Calculated properties

Task: estimate the PET-OMat-S (machine-learned potential) result for MgMn5Se6 (space group #189).
Answer: energy of formation -0.5 eV/atom

Q: What does PBEsol+D3 give for CIF3 (space group Cmc21) (-0.75% biaxial strain in the (010) plane)?
A: The volume is 18 Å³/atom.